DFT results

## bare W(110) surface, reaction Hf(NEtMe)4 → C12H31HfN4* + H* (by C-H scission; Hf(NEtMe)4 = tetrakis(ethylmethylamido)hafnium) at a full inhibitor layer of bis(dimethylamino)dimethylsilane (bound by SiMe2(NMe2)2 → SiC4H12N* + C2H6N*; 1.3 per nm²), 1.48 nm² supercell, gas pressure 10 Pa
transition-state theory on r2SCAN+rVV10 results
remark: not checked against measurements; a product has no bond to the surface, and might desorb; an unconfirmed saddle; with estimated vibrations
log10 of the reverse rate constant in s⁻¹ (250 °C): 4.4

## bare (100) face of TiN, reaction CH3S* → CH3* + S* at a full inhibitor layer of methanethiol (bound by MeSH → CH3S* + ½ H2; 6.2 per nm²), 1.78 nm² periodic slab model
transition-state theory on rev-vdW-DF2//r2SCAN+rVV10 results
remark: r2SCAN+rVV10 missed its lab check on layers' densities and losses; the products may lie far above their lowest places
log10 of the reverse rate constant in s⁻¹ (250 °C): 6.7

## bare Ru(0001) surface, reaction Ru(tmm)(CO)3 → Ru(tmm)(CO)2* + CO* (Ru(tmm)(CO)3 = tricarbonyl(trimethylenemethane)ruthenium) at a full inhibitor layer of N,N-dimethylaniline (bound by PhNMe2 → C8H10N* + ½ H2; 1.9 per nm²), less one molecule per cell,, 1.57 nm² supercell, gas pressure 10 Pa
transition-state theory on r2SCAN+rVV10 results
remark: not checked against measurements; with estimated vibrations
log10 of the reverse rate constant in s⁻¹ (250 °C): 11.0
log10 of the reaction probability per collision (250 °C): 0.0